r2SCAN meta-GGA gives GaAlAsSb in Pmm2 a volume per atom of 25.9 Å³ per atom.